Computed values

Compound, Symmetry, Case, Theory, Remark, Surface energy γ [J/m2]
Sc3Co2Si4, C2/m, "(010) surface, 3.9 Å film", LDA, doubtful: it includes the strain energy of another functional's geometry, 2.15
Sn2Pb2S3Se (110), "P4mm, no. 99", 5.9 Å thick, r2SCAN, -, 0.07
Zr2Fe3Si, P63/mmc, "(10-10) surface, 4.3 Å film", PBEsol, -, 2.64
BaMo3Te3, P63/m, "(0001) surface, 6.8 Å film", PBEsol, -, 0.89
Zr6SiSb2 (10-10), "P-62m, no. 189", 13.0 Å thick, PBEsol, -, 1.64
Ti2GeN (11-20), "R-3m, no. 166", 7.5 Å thick, PET-OMat-S (machine-learned potential), -, 1.76
Co5BSi2 (101), "I4/mcm, no. 140", 5.8 Å thick, PBEsol, -, 2.44
MnZrGe (010), "Pnma, no. 62", 7.4 Å thick, rev-vdW-DF2, doubtful: it includes the strain energy of another functional's geometry, 2.21
CsCl-type ZnSc (110), -, 7.0 Å thick, LDA, doubtful: it includes the strain energy of another functional's geometry, 1.72
Ti3Se (110), "I-4, no. 82", 14.2 Å thick, HSE06, doubtful: it includes the strain energy of another functional's geometry, 1.63
In2PdZr (001), "Cmcm, no. 63", 13.9 Å thick, PBEsol, -, 1.56
BaGeP2 (110), "I-42d, no. 122", 20.3 Å thick, HSE06, -, 0.46
Ho2SbO2, I4/mmm, "(100) surface, 3.8 Å film", MACE-MPA-0 (machine-learned potential), -, 0.83
Ti4CoCu3, I4mm, "(100) surface, 6.4 Å film", LDA, doubtful: it includes the strain energy of another functional's geometry, 2.07
AlSiP3 (001), "Pnma, no. 62", 12.1 Å thick, LDA, doubtful: it includes the strain energy of another functional's geometry, 0.89
trigonal Te, P3121, "(0001) surface, 4.0 Å film", BLYP, doubtful: it includes the strain energy of another functional's geometry, 0.35
filled Re3B-type V3PN (110), -, 11.7 Å thick, HSE06, doubtful: it includes the strain energy of another functional's geometry, 2.29
CuFrAs (010), "C2/m, no. 12", 4.1 Å thick, r2SCAN, -, 0.60
CaLiAs (001), "Pnma, no. 62", 7.8 Å thick, r2SCAN, -, 0.86
HgSr2Ge (110), "Fm-3m, no. 225", 10.9 Å thick, PET-OMAD-S (machine-learned potential), -, 0.49
Sn2Pb3Se5 (11-20), "R-3m, no. 166", 8.5 Å thick, LDA, doubtful: it includes the strain energy of another functional's geometry, 0.44
VPt4Pd2, C2/m, "(110) surface, 10.5 Å film", rev-vdW-DF2, doubtful: it includes the strain energy of another functional's geometry, 2.27
NiTaGe (010), "Pnma, no. 62", 3.7 Å thick, HSE06, doubtful: it includes the strain energy of another functional's geometry, 2.09
Co2Ge (001), "P4/nmm, no. 129", 17.5 Å thick, rev-vdW-DF2, doubtful: it includes the strain energy of another functional's geometry, 1.36